Calculated properties

Calculations on a surface Al atom (bonded to 4 O and F, and to F of the adsorbate; 1.8 Å below the adsorbate-free surface's top heavy atom) beside intact adsorbed NF3 on non-crystalline Al2O3 carrying 7.2 fluorine atoms per nm² of surface (surface concentration Γ = 0.90 nm⁻²) with PBEsol ΔSCF on r2SCAN+rVV10 geometries (remark: its lab check passed, but had no case like this; one small patch, and a learned potential made the glass; the surface is metastable, as it has a lower form; partly dissociated, with a bond stretched by over 18%; its calibration, in a metal, may not carry over; at best metastable, as a reacted form is lower) yield a core-level Al 2p3/2 binding energy (from the vacuum level of the adsorbate-free surface, calibrated to one measured line) of 81.73 eV.